First-principles data

We ran r²SCAN on Ba$_{2}$Ge$_{5}$N$_{8}$ [Pmn2$_{1}$] and found that its second-order elastic constant C$_{44}$ is 77.4 GPa, its second-order elastic constant C$_{55}$ is 71.0 GPa and its second-order elastic constant C$_{66}$ is 47.7 GPa.

We ran r²SCAN+rVV10 on CrPSe$_{2}$S$_{2}$ [C2/m] and found that its second-order elastic constant C$_{44}$ is 2.0 GPa, its second-order elastic constant C$_{55}$ is 17.8 GPa, its second-order elastic constant C$_{66}$ is 47.1 GPa, its second-order elastic constant C$_{15}$ is 2.5 GPa, its second-order elastic constant C$_{25}$ is 5.4 GPa and its second-order elastic constant C$_{35}$ is -2.6 GPa.

We ran r²SCAN on Hf5ZrN5 [C2/m] and found that its second-order elastic constant C$_{44}$ is 128 GPa, its second-order elastic constant C$_{55}$ is 149 GPa, its second-order elastic constant C$_{66}$ is 126 GPa, its second-order elastic constant C$_{15}$ is -3.4 GPa, its second-order elastic constant C$_{25}$ is 2.3 GPa and its second-order elastic constant C$_{35}$ is 6.7 GPa.

We ran r²SCAN on LaNbAsO [P4/nmm] and found that its second-order elastic constant C$_{11}$ is 156 GPa, its second-order elastic constant C$_{12}$ is 95.7 GPa, its second-order elastic constant C$_{13}$ is 63.2 GPa, its second-order elastic constant C$_{33}$ is 132 GPa, its second-order elastic constant C$_{44}$ is 51.7 GPa and its second-order elastic constant C$_{66}$ is 73.6 GPa.

When Ba$_{2}$ZnMoN$_{4}$ [Pmmn] is calculated with r²SCAN (remark: elastically unstable), the second-order elastic constant C$_{11}$ is 193 GPa, the second-order elastic constant C$_{12}$ is 38.1 GPa, the second-order elastic constant C$_{13}$ is 57.4 GPa, the second-order elastic constant C$_{22}$ is 150 GPa, the second-order elastic constant C$_{23}$ is 59.8 GPa and the second-order elastic constant C$_{33}$ is 173 GPa.

We ran r²SCAN+U on V$_{2}$MoSiO$_{6}$ [P1] and found that its second-order elastic constant C$_{44}$ is 137 GPa, its second-order elastic constant C$_{55}$ is 123 GPa, its second-order elastic constant C$_{66}$ is 94.8 GPa, its second-order elastic constant C$_{14}$ is 15.4 GPa, its second-order elastic constant C$_{15}$ is 29.6 GPa and its second-order elastic constant C$_{16}$ is -1.1 GPa.

We ran r²SCAN on Cu$_{2}$Au$_{8}$Al [C2/m] and found that its second-order elastic constant C$_{11}$ is 181 GPa, its second-order elastic constant C$_{12}$ is 135 GPa, its second-order elastic constant C$_{13}$ is 121 GPa, its second-order elastic constant C$_{22}$ is 182 GPa, its second-order elastic constant C$_{23}$ is 134 GPa and its second-order elastic constant C$_{33}$ is 207 GPa.

We ran r²SCAN+rVV10 on C$_{14}$H$_{14}$MnN$_{10}$ [P$\bar{1}$] and found that its second-order elastic constant C$_{11}$ is 30.8 GPa, its second-order elastic constant C$_{12}$ is 10.9 GPa, its second-order elastic constant C$_{13}$ is 18.5 GPa, its second-order elastic constant C$_{22}$ is 21.4 GPa, its second-order elastic constant C$_{23}$ is 11.4 GPa and its second-order elastic constant C$_{33}$ is 28.1 GPa.

When FeRu5Al6 [Immm] is calculated with r²SCAN, the second-order elastic constant C$_{11}$ is 375 GPa, the second-order elastic constant C$_{12}$ is 120 GPa, the second-order elastic constant C$_{13}$ is 109 GPa, the second-order elastic constant C$_{22}$ is 318 GPa, the second-order elastic constant C$_{23}$ is 147 GPa and the second-order elastic constant C$_{33}$ is 367 GPa.

When MnIn$_{3}$O$_{6}$ [R$\bar{3}$] is calculated with r²SCAN+U, the second-order elastic constant C$_{15}$ is 13.4 GPa.

When SrAg2SiSe2S2 [C2] is calculated with r²SCAN, the second-order elastic constant C$_{44}$ is 17.3 GPa, the second-order elastic constant C$_{55}$ is 10.1 GPa, the second-order elastic constant C$_{66}$ is 20.2 GPa, the second-order elastic constant C$_{15}$ is 0.3 GPa, the second-order elastic constant C$_{25}$ is -2.4 GPa and the second-order elastic constant C$_{35}$ is 2.5 GPa.

We ran r²SCAN on BiMgMnO$_{6}$ [P$\bar{1}$] and found that its second-order elastic constant C$_{44}$ is 68.5 GPa, its second-order elastic constant C$_{55}$ is 66.4 GPa, its second-order elastic constant C$_{66}$ is 79.7 GPa, its second-order elastic constant C$_{14}$ is 7.4 GPa, its second-order elastic constant C$_{15}$ is -4.9 GPa and its second-order elastic constant C$_{16}$ is -7.8 GPa.

We ran r²SCAN on SrAgZn$_{2}$ [Pmn2$_{1}$] and found that its second-order elastic constant C$_{11}$ is 99.4 GPa, its second-order elastic constant C$_{12}$ is 28.5 GPa, its second-order elastic constant C$_{13}$ is 29.8 GPa, its second-order elastic constant C$_{22}$ is 70.5 GPa, its second-order elastic constant C$_{23}$ is 36.1 GPa and its second-order elastic constant C$_{33}$ is 52.0 GPa.

When ScPSe$_{4}$ [P$\bar{1}$] is calculated with r²SCAN+rVV10, the second-order elastic constant C$_{24}$ is -2.1 GPa, the second-order elastic constant C$_{25}$ is 0.3 GPa, the second-order elastic constant C$_{26}$ is 0.3 GPa, the second-order elastic constant C$_{34}$ is 3.4 GPa, the second-order elastic constant C$_{35}$ is 0.4 GPa and the second-order elastic constant C$_{36}$ is 1.3 GPa.

When copper(II) hexafluorotitanate [P$\bar{1}$] is calculated with r²SCAN, the second-order elastic constant C$_{44}$ is 34.8 GPa, the second-order elastic constant C$_{55}$ is 35.8 GPa, the second-order elastic constant C$_{66}$ is 26.9 GPa, the second-order elastic constant C$_{14}$ is 17.1 GPa, the second-order elastic constant C$_{15}$ is -1.8 GPa and the second-order elastic constant C$_{16}$ is 4.4 GPa.

We ran r²SCAN on Ca$_{8}$Mg$_{2}$Ga [C2/m] and found that its second-order elastic constant C$_{46}$ is 2.4 GPa.

When Sr3GeO5 [P4/ncc] is calculated with r²SCAN, the second-order elastic constant C$_{11}$ is 101 GPa, the second-order elastic constant C$_{12}$ is -6.3 GPa, the second-order elastic constant C$_{13}$ is 51.5 GPa, the second-order elastic constant C$_{33}$ is 146 GPa, the second-order elastic constant C$_{44}$ is 56.7 GPa and the second-order elastic constant C$_{66}$ is 32.2 GPa.

We ran r²SCAN on Hf$_{9}$Mo$_{4}$Si [P6$_{3}$/mmc] and found that its second-order elastic constant C$_{11}$ is 207 GPa, its second-order elastic constant C$_{12}$ is 97.0 GPa, its second-order elastic constant C$_{13}$ is 113 GPa, its second-order elastic constant C$_{33}$ is 252 GPa and its second-order elastic constant C$_{44}$ is 74.2 GPa.

When BiAlCl6 [P21/c] is calculated with r²SCAN+rVV10, the second-order elastic constant C$_{11}$ is 25.2 GPa, the second-order elastic constant C$_{12}$ is 10.7 GPa, the second-order elastic constant C$_{13}$ is 7.8 GPa, the second-order elastic constant C$_{22}$ is 26.8 GPa, the second-order elastic constant C$_{23}$ is 8.3 GPa and the second-order elastic constant C$_{33}$ is 14.7 GPa.

When V$_{2}$CoIrSi$_{2}$ [Pm] is calculated with r²SCAN, the second-order elastic constant C$_{11}$ is 351 GPa, the second-order elastic constant C$_{12}$ is 148 GPa, the second-order elastic constant C$_{13}$ is 137 GPa, the second-order elastic constant C$_{22}$ is 341 GPa, the second-order elastic constant C$_{23}$ is 135 GPa and the second-order elastic constant C$_{33}$ is 368 GPa.

We ran r²SCAN on CuSn(BO$_{3}$)$_{2}$ [P$\bar{1}$] and found that its second-order elastic constant C$_{45}$ is -6.5 GPa, its second-order elastic constant C$_{46}$ is 9.1 GPa and its second-order elastic constant C$_{56}$ is -24.6 GPa.

We ran r²SCAN on VGaAl2 [I-4m2] and found that its second-order elastic constant C$_{11}$ is 252 GPa, its second-order elastic constant C$_{12}$ is 97.0 GPa, its second-order elastic constant C$_{13}$ is 54.3 GPa, its second-order elastic constant C$_{33}$ is 281 GPa, its second-order elastic constant C$_{44}$ is 107 GPa and its second-order elastic constant C$_{66}$ is 136 GPa.

When Y$_{2}$ZnRhO$_{6}$ [P2$_{1}$/c] is calculated with r²SCAN, the second-order elastic constant C$_{44}$ is 94.3 GPa, the second-order elastic constant C$_{55}$ is 58.9 GPa, the second-order elastic constant C$_{66}$ is 70.5 GPa, the second-order elastic constant C$_{15}$ is 0.0 GPa, the second-order elastic constant C$_{25}$ is 2.9 GPa and the second-order elastic constant C$_{35}$ is -8.3 GPa.

When La8PdAg2 [C2/m] is calculated with r²SCAN, the second-order elastic constant C$_{11}$ is 57.2 GPa, the second-order elastic constant C$_{12}$ is 25.6 GPa, the second-order elastic constant C$_{13}$ is 30.0 GPa, the second-order elastic constant C$_{22}$ is 53.4 GPa, the second-order elastic constant C$_{23}$ is 32.6 GPa and the second-order elastic constant C$_{33}$ is 51.8 GPa.